{"compound": "Sr2In2O5", "space_group": "C2/m", "system": "oxygen-site fluorine, 2a site (0, 0, 0), most favorable growth conditions for the defect", "method": "r2SCAN with HSE06 band edges", "E_form (EF at midgap) [eV]": -0.66}
{"compound": "zircon-type LuVO4", "system": "lutetium-site magnesium, at the defect's most favorable μ limit", "method": "r2SCAN with HSE06 band edges", "remark": "further charges may be stable", "E_form (EF at midgap) [eV]": 1.26}
{"compound": "Bi2W2O9", "space_group": "Pbcn", "system": "O vacancy, site 8d at 0.25 0.01 0.41, in the growth that favours it most", "method": "r2SCAN with HSE06 band edges", "remark": "further charges may be stable", "E_form (EF at midgap) [eV]": -0.52}
{"compound": "C20H10BF2N3S4", "space_group": "P-1", "system": "carbon vacancy, 2i site, fractional coordinates 0.26, 0.98, 0.23, in equilibrium with the competing phases the host would decompose into", "method": "r2SCAN+rVV10 with HSE06 band edges", "E_form (EF at midgap) [eV]": 0.52}